Simulation summary

* cubic RhRb3H6(110) surface (Fm-3m, no. 225), d_slab = 12.2 Å: optB86b-vdW calculated min. direct gap 1.552 eV
* orthorhombic ordered Ga0.5Al0.5As0.5Sb0.5 (Pmc2_1, no. 26): PBEsol bulk modulus B0 61 GPa
* monoclinic MoZr3C2N2(010) surface (Cm, no. 8), d_slab = 4.8 Å: r2SCAN surface energy γ 2.85 J/m^2
* monoclinic Sn2Pb3S5 (C2/m, no. 12): PET-OMat-S (machine-learned potential) formation energy per atom -0.50 eV/atom
* trigonal Sn2GeSi9 (P3m1, no. 156), neutral tin vacancy (VSn) (next to 3 Ge and 1 Si), 48-atom supercell: PBEsol density of states within about 0.4 eV of the Fermi energy 0.177 states/eV per atom
* 6R-TaS2 (R3m), Sb substituting for S (site 1 of 4), 1 in 16: r2SCAN+D3(BJ) (remark: doubtful: the cells may differ in a second way, such as a distortion that only some of them made, so their differences needn't come from the stated change) density of states within about 0.4 eV of the Fermi energy 0.490 states/eV per atom
* tetragonal GaNi2Zr2Sb (I-42d, no. 122): PBEsol c33 253.6 GPa, c44 74.93 GPa, polycrystalline Poisson's ratio ν (Hill average) 0.259, longitudinal acoustic velocity (polycrystalline average) 5.648 km/s, speed of sound (shear waves, polycrystal) 3.222 km/s, Debye characteristic temperature from elastic data 409.6 K
* Hg2Zn2S3Te (Pm), Br substituting for Te (next to 3 Hg and 1 Zn), 1 in 4: LDA (remark: doubtful: it includes the strain energy of another functional's geometry) substitutional energy -0.77 eV
* Ba2CaF6 (Immm), (010) surface, 8.9 Å film: HSE06 surface energy γ 1.25 J/m^2
* tetragonal nickel tantalate(100) surface (P4_2/mnm, no. 136), d_slab = 9.5 Å: HSE06 nearest-neighbor distance averaged over all atoms 1.912 Å, slab thickness between the outermost nuclei 9.165 Å, shortest nearest-neighbor distance 1.802 Å
* orthorhombic KH8N3 (C222_1, no. 20): B1WC calculated largest energy gap near the Fermi level 3.671 eV, calculated HOMO-LUMO energy gap ΔEHL 3.671 eV
* triclinic bismuth niobate: r2SCAN+rVV10 formation energy per atom -2.35 eV/atom
* hexagonal Pd6BaSi4 (P-6m2, no. 187), neutral silicon interstitial (Si_i), 33-atom host supercell, chemical potentials taken from the elemental phases: PBEsol ΔEf 2.18 eV
* trigonal InIr2O6(11-20) surface (P-31m, no. 162), d_slab = 7.7 Å: r2SCAN nearest-neighbor distance averaged over all atoms 1.958 Å, slab thickness between the outermost nuclei 7.043 Å, shortest nearest-neighbor distance 1.849 Å
* orthorhombic ordered IrAl0.5Ga0.5O4 (Imm2, no. 44): BLYP density of states within about 0.4 eV of the Fermi energy 0.350 states/eV per atom
* monoclinic Cu6PdPt5 (P2/m, no. 10), platinum-site silver (AgPt) (next to 8 Cu and 4 Pt), on 1 of 10 sublattice sites: GAM (remark: doubtful: it includes the strain energy of another functional's geometry) substitutional energy 0.39 eV
* Ba2PI (R-3m), neutral Ba vacancy, 28-atom cell: r2SCAN average outward movement of the atoms coordinating the defect site 0.201 Å, maximum atomic displacement in the host lattice 0.205 Å
* rhombohedral Sn2In2AuSb(11-20) surface (R-3m, no. 166), d_slab = 10.7 Å: TM (remark: doubtful) density of states within about 0.2 eV of the Fermi energy 0.533 states/eV per atom
* monoclinic Pt3PdZr4Ge4 (Pm, no. 6): MACE-MPA-0 (machine-learned potential) atomic volume 17.4 Å3/atom
* rhombohedral Al2Co3Ti2 (R3m, no. 160): r2SCAN density of states within about 0.2 eV of the Fermi energy 0.744 states/eV per atom, largest atomic spin magnetic moment 1.522 Bohr magnetons
* Fe3Ge (Fm-3m), Pt substituting for Fe (next to 8 Fe), 16.7% Pt: TM density of states within about 0.4 eV of the Fermi energy 0.685 states/eV per atom, spin polarisation of the electronic states near the Fermi level -24.74 %, total spin magnetic moment of the cell 11.34 Bohr magnetons, largest atomic spin magnetic moment 2.337 Bohr magnetons
* HfCoAl (P-62m), (10-10) surface, 17.7 Å film: r2SCAN+rVV10 density of states within about 0.2 eV of the Fermi energy 0.758 states/eV per atom
* monoclinic VTa3Hf2C6 (C2/m, no. 12), neutral boron at an interstitial site (B_i), 36-atom supercell: HSE06 density of states within about 0.4 eV of the Fermi energy 0.223 states/eV per atom
* BaAgBi (P4/nmm), (100) surface, 10.0 Å film: r2SCAN surface energy γ 0.56 J/m^2